Formula  Case  Functional  Remark  Solution energy at the most stable site (per atom, from diamond) [eV]
an extra C atom in amorphous W2C  in one cell, at the most stable site, with nearby atoms W 2.07, W 2.14, W 2.14, W 2.15, W 2.20, W 2.21 Å away, without zero-point energy  r²SCAN  not checked against measurements; a learned potential made the glass  0.20